| compound | space group | functional | result |
|---|---|---|---|
| Rh4Ir3Cu | C2/m | DFT (r2SCAN) | unscreened intraband plasma energy 4.37 eV; minimum Drude plasma frequency over polarization directions 4.31 eV; LSPR quality factor −ε′/ε″ (λ = 633 nm) 0.89; solar absorptance of an opaque sample 20 %; luminous transmittance of a 10 nm thick film 9 %; energy width ΔE of the hyperbolic window 0.00 eV |
| Mg6GaSn | Amm2 | DFT (r2SCAN) | unscreened intraband plasma energy 6.37 eV; minimum Drude plasma frequency over polarization directions 5.75 eV; lowest-energy plasmon 12.01 eV; LSPR quality factor −ε′/ε″ (λ = 633 nm) 1.5; solar absorptance of an opaque sample 16 %; luminous transmittance of a 10 nm thick film 15 % |
| ZrRhIn | Pnma | DFT (r2SCAN) | unscreened intraband plasma energy 3.07 eV; minimum Drude plasma frequency over polarization directions 2.60 eV; lowest-energy plasmon 13.93 eV; solar absorptance of an opaque sample 43 %; luminous transmittance of a 10 nm thick film 22 %; energy width ΔE of the hyperbolic window 0.00 eV |
| Ag8InGa2 | C2/m | DFT (r2SCAN) | unscreened intraband plasma energy 7.04 eV; minimum Drude plasma frequency over polarization directions 6.75 eV; lowest-energy plasmon 8.90 eV; LSPR quality factor −ε′/ε″ (λ = 633 nm) 1.3; solar absorptance of an opaque sample 20 %; luminous transmittance of a 10 nm thick film 28 % |
| Sn5SbTe4 | I4/mmm | r2SCAN+rVV10 | unscreened intraband plasma energy 3.09 eV; minimum Drude plasma frequency over polarization directions 2.49 eV; lowest-energy plasmon 14.85 eV; LSPR quality factor −ε′/ε″ (λ = 633 nm) 0.80; solar absorptance of an opaque sample 29 %; luminous transmittance of a 10 nm thick film 13 % |
| Y3NiPd | C2/m | DFT (r2SCAN) | unscreened intraband plasma energy 2.45 eV; minimum Drude plasma frequency over polarization directions 1.98 eV; lowest-energy plasmon 11.84 eV; LSPR quality factor −ε′/ε″ (λ = 633 nm) 0.20; solar absorptance of an opaque sample 40 %; luminous transmittance of a 10 nm thick film 28 % |
| Y2Au2Al3 | C2/m | DFT (r2SCAN) | unscreened intraband plasma energy 3.58 eV; minimum Drude plasma frequency over polarization directions 2.91 eV; lowest-energy plasmon 13.93 eV; LSPR quality factor −ε′/ε″ (λ = 633 nm) 0.32; solar absorptance of an opaque sample 40 %; luminous transmittance of a 10 nm thick film 27 % |
| YRuZn | Pnma | DFT (r2SCAN) | unscreened intraband plasma energy 3.07 eV; minimum Drude plasma frequency over polarization directions 2.16 eV; lowest-energy plasmon 12.47 eV; LSPR quality factor −ε′/ε″ (λ = 633 nm) 0.15; solar absorptance of an opaque sample 37 %; luminous transmittance of a 10 nm thick film 17 % |
| CaScRh4 | F-43m | DFT (r2SCAN) | unscreened intraband plasma energy 4.66 eV; lowest-energy plasmon 9.91 eV; LSPR quality factor −ε′/ε″ (λ = 633 nm) 0.61; solar absorptance of an opaque sample 31 %; luminous transmittance of a 10 nm thick film 17 %; mean ε2 over 800–2500 nm (interband only, no Drude term) 55 |
| Nb12RhSn3 | Pmmm | DFT (r2SCAN) | unscreened intraband plasma energy 2.32 eV; minimum Drude plasma frequency over polarization directions 1.92 eV; lowest-energy plasmon 19.57 eV; LSPR quality factor −ε′/ε″ (λ = 633 nm) 0.23; solar absorptance of an opaque sample 36 %; luminous transmittance of a 10 nm thick film 16 % |
| Cu5Au2Ga2 | P-1 | DFT (r2SCAN) | unscreened intraband plasma energy 5.63 eV; minimum Drude plasma frequency over polarization directions 5.04 eV; lowest-energy plasmon 12.55 eV; LSPR quality factor −ε′/ε″ (λ = 633 nm) 0.72; solar absorptance of an opaque sample 28 %; luminous transmittance of a 10 nm thick film 25 % |
| CaAu2Ge | Pnma | DFT (r2SCAN) | unscreened intraband plasma energy 3.90 eV; minimum Drude plasma frequency over polarization directions 3.39 eV; lowest-energy plasmon 12.32 eV; solar absorptance of an opaque sample 41 %; luminous transmittance of a 10 nm thick film 32 %; energy width ΔE of the hyperbolic window 0.00 eV |
| Sc4GeSeS2 | P2/m | DFT (r2SCAN) | unscreened intraband plasma energy 4.13 eV; minimum Drude plasma frequency over polarization directions 3.67 eV; lowest-energy plasmon 18.36 eV; solar absorptance of an opaque sample 55 %; luminous transmittance of a 10 nm thick film 42 %; energy width ΔE of the hyperbolic window 0.00 eV |
| BaNiPdSb2 | I-4m2 | DFT (r2SCAN) | unscreened intraband plasma energy 4.38 eV; minimum Drude plasma frequency over polarization directions 4.20 eV; lowest-energy plasmon 12.31 eV; LSPR quality factor −ε′/ε″ (λ = 633 nm) 0.14; solar absorptance of an opaque sample 49 %; luminous transmittance of a 10 nm thick film 42 % |
| Li5ScSn6 | P2/m | DFT (r2SCAN) | unscreened intraband plasma energy 5.09 eV; minimum Drude plasma frequency over polarization directions 4.41 eV; lowest-energy plasmon 13.64 eV; LSPR quality factor −ε′/ε″ (λ = 633 nm) 0.64; solar absorptance of an opaque sample 30 %; luminous transmittance of a 10 nm thick film 21 % |
| FeCo4 | I4/m | DFT (r2SCAN) | unscreened intraband plasma energy 7.57 eV; minimum Drude plasma frequency over polarization directions 7.49 eV; lowest-energy plasmon 15.81 eV; LSPR quality factor −ε′/ε″ (λ = 633 nm) 0.18; solar absorptance of an opaque sample 31 %; luminous transmittance of a 10 nm thick film 29 % |
| Cu5ZnAl4 | P4/mmm | DFT (r2SCAN) | unscreened intraband plasma energy 6.56 eV; minimum Drude plasma frequency over polarization directions 6.26 eV; lowest-energy plasmon 15.89 eV; LSPR quality factor −ε′/ε″ (λ = 633 nm) 0.41; solar absorptance of an opaque sample 28 %; luminous transmittance of a 10 nm thick film 11 % |
| Cu3Al | P63/mmc | DFT (r2SCAN) | unscreened intraband plasma energy 8.24 eV; LSPR quality factor −ε′/ε″ (λ = 633 nm) 2.8; solar absorptance of an opaque sample 22 %; luminous transmittance of a 10 nm thick film 51 %; mean ε2 over 800–2500 nm (interband only, no Drude term) 20 |
| Ag4Zn5Ga2 | P2/m | DFT (r2SCAN) | unscreened intraband plasma energy 6.17 eV; minimum Drude plasma frequency over polarization directions 6.04 eV; lowest-energy plasmon 11.55 eV; LSPR quality factor −ε′/ε″ (λ = 633 nm) 0.92; solar absorptance of an opaque sample 22 %; luminous transmittance of a 10 nm thick film 16 % |
| Mg4Rh3Pd | I4/mmm | DFT (r2SCAN) | unscreened intraband plasma energy 5.94 eV; minimum Drude plasma frequency over polarization directions 5.76 eV; lowest-energy plasmon 15.08 eV; LSPR quality factor −ε′/ε″ (λ = 633 nm) 0.47; solar absorptance of an opaque sample 34 %; luminous transmittance of a 10 nm thick film 31 % |
| eta-TiNi3 | - | DFT (r2SCAN) | unscreened intraband plasma energy 1.98 eV; minimum Drude plasma frequency over polarization directions 1.88 eV; solar absorptance of an opaque sample 36 %; luminous transmittance of a 10 nm thick film 7 %; mean ε2 over 800–2500 nm (interband only, no Drude term) 36 |
| Y2ScMg3 | P4/mmm | DFT (r2SCAN) | unscreened intraband plasma energy 3.62 eV; minimum Drude plasma frequency over polarization directions 3.53 eV; lowest-energy plasmon 11.58 eV; LSPR quality factor −ε′/ε″ (λ = 633 nm) 0.13; solar absorptance of an opaque sample 44 %; luminous transmittance of a 10 nm thick film 28 % |
| La2GaAl | P4/mmm | DFT (r2SCAN) | unscreened intraband plasma energy 3.38 eV; minimum Drude plasma frequency over polarization directions 3.22 eV; lowest-energy plasmon 12.26 eV; LSPR quality factor −ε′/ε″ (λ = 633 nm) 0.18; solar absorptance of an opaque sample 37 %; luminous transmittance of a 10 nm thick film 17 % |
| Fe3Ni5 | Cmmm | DFT (r2SCAN) | unscreened intraband plasma energy 6.58 eV; minimum Drude plasma frequency over polarization directions 6.51 eV; lowest-energy plasmon 11.64 eV; LSPR quality factor −ε′/ε″ (λ = 633 nm) 0.25; solar absorptance of an opaque sample 33 %; luminous transmittance of a 10 nm thick film 17 % |